DFT results

rVV10 run on tetragonal Nb3VSe2 (P4mm) finished: DOS within ~0.4 eV of EF = 0.663 states/eV per atom, maximum zone-centre vibrational frequency of the computational cell = 284.0 cm-1
DFT (PBEsol) run on rhombohedral Mg2ScWO6 (R3) finished: DOS within ~0.4 eV of EF = 0.537 states/eV per atom, GH = 81.63 GPa, polycrystalline Young's modulus (Hill) = 211.1 GPa, stiffness matrix element C11 = 287.2 GPa, stiffness matrix element C12 = 126.4 GPa, stiffness matrix element C13 = 111.0 GPa
DFT (r2SCAN) run on TaW4Mo (Pm) finished: DOS within ~0.4 eV of EF = 0.397 states/eV per atom, maximum zone-centre vibrational frequency of the computational cell = 262.9 cm-1
r2SCAN+rVV10 run on FeRh2In (R-3m) (remark: not the ground state) finished: DOS within ~0.4 eV of EF = 0.585 states/eV per atom, largest atomic spin magnetic moment = 3.545 Bohr magnetons
DFT (r2SCAN) run on monoclinic TaGa (P21/m) finished: DOS within ~0.4 eV of EF = 0.245 states/eV per atom, maximum zone-centre vibrational frequency of the computational cell = 302.2 cm-1
DFT (LDA) run on orthorhombic ZrNi2Si2 (Fmmm) finished: DOS within ~0.4 eV of EF = 0.592 states/eV per atom
AM05 run on tetragonal ScTiAg4 (P4/mmm) finished: DOS within ~0.4 eV of EF = 0.552 states/eV per atom, near-EF spin polarization = 9.11 %, largest atomic spin magnetic moment = 0.389 Bohr magnetons
DFT (PBEsol) run on MgSc2In (C2/m) finished: DOS within ~0.4 eV of EF = 0.871 states/eV per atom
DFT (PBEsol) run on Ni2PbO4 (Fd-3m) finished: DOS within ~0.4 eV of EF = 0.521 states/eV per atom, near-EF spin polarization = 41.39 %, largest atomic spin magnetic moment = 0.862 Bohr magnetons
DFT (PBEsol) run on monoclinic Sn5GeSi3C3 (Cm), +2% equibiaxial strain in (010), other strain components zero finished: DOS within ~0.4 eV of EF = 0.147 states/eV per atom, strain energy per atom = 10.29 meV per atom, ⟨σ∥⟩ (tension positive) = 3.862 GPa
DFT (r2SCAN) run on trigonal NiAgBi2 (P-3m1) finished: DOS within ~0.4 eV of EF = 0.390 states/eV per atom, maximum zone-centre vibrational frequency of the computational cell = 161.8 cm-1
BEEF-vdW run on monoclinic Ca4YScS6 (C2/m), cell parameters taken from Ca4YScSe6 finished: DOS within ~0.4 eV of EF = 0.485 states/eV per atom
r2SCAN+SOC run on orthorhombic TiMo3 (Immm) finished: DOS within ~0.4 eV of EF = 0.777 states/eV per atom
r2SCAN+SOC run on CaMgSn (P4/nmm) finished: DOS within ~0.4 eV of EF = 0.150 states/eV per atom
hybrid DFT (HSE06) run on monoclinic SrAg2 (C2/m) finished: DOS within ~0.4 eV of EF = 0.335 states/eV per atom
SG4 run on orthorhombic WCoNiSi3 (Pmm2) finished: DOS within ~0.4 eV of EF = 0.596 states/eV per atom
DFT (PBEsol) run on Al5NP3Sb (Cm) finished: DOS within ~0.4 eV of EF = 0.099 states/eV per atom, maximum zone-centre vibrational frequency of the computational cell = 654.6 cm-1
r2SCAN+SOC run on TaNbW8Mo2 (P-1) finished: DOS within ~0.4 eV of EF = 0.372 states/eV per atom
optPBE-vdW run on orthorhombic Nb11Os (Immm) finished: DOS within ~0.4 eV of EF = 1.145 states/eV per atom
DFT (r2SCAN) run on trigonal ordered WTaS3.5Se0.5 (P3m1) finished: DOS within ~0.4 eV of EF = 0.326 states/eV per atom
BLYP run on tetragonal Ca5Ag (P4/mmm) finished: DOS within ~0.4 eV of EF = 1.122 states/eV per atom
hybrid DFT (HSE06) run on monoclinic SrNbO2 (C2/m), cell parameters taken from SrVO2 (remark: doubtful: a missing or small moment may come from starting with too little spin, or none) finished: DOS within ~0.4 eV of EF = 0.415 states/eV per atom
DFT (LDA) run on TaPTe (C2/m) finished: DOS within ~0.4 eV of EF = 0.457 states/eV per atom
DFT (PBEsol) run on orthorhombic Ba2Bi2O5 (Ima2), cell parameters taken from Ba2In2O5 finished: DOS within ~0.4 eV of EF = 0.144 states/eV per atom
DFT (r2SCAN) run on rhombohedral V2MoP3 (R32) finished: DOS within ~0.4 eV of EF = 0.493 states/eV per atom, excess enthalpy over a mechanical mixture of P-6m2 MoP and P-6m2 VP = -11.19 meV per atom
HISS run on monoclinic molybdenum triselenide (P21/c) finished: DOS within ~0.4 eV of EF = 0.250 states/eV per atom
DFT (PBEsol) run on tetragonal ordered Mg2.5Cd0.5Pt2Au (I4/mmm), P = 5 GPa finished: DOS within ~0.4 eV of EF = 0.240 states/eV per atom
hybrid DFT (HSE06) run on cubic Cd3SnSe4 (Pm-3m) finished: DOS within ~0.4 eV of EF = 0.113 states/eV per atom
vdW-DF-cx run on monoclinic Mg5NbO6 (C2/m) (remark: doubtful: a missing or small moment may come from starting with too little spin, or none) finished: DOS within ~0.4 eV of EF = 0.570 states/eV per atom
hybrid DFT (HSE06) run on trigonal TiNb2Al9 (P-3m1) finished: DOS within ~0.4 eV of EF = 0.419 states/eV per atom
DFT (r2SCAN) run on orthorhombic VGe3S8 (Immm) (remark: not the ground state; doubtful) finished: DOS within ~0.4 eV of EF = 0.296 states/eV per atom, maximum zone-centre vibrational frequency of the computational cell = 408.0 cm-1
r2SCAN+D3(BJ) run on black P (Cmce) finished: DOS within ~0.4 eV of EF = 0.042 states/eV per atom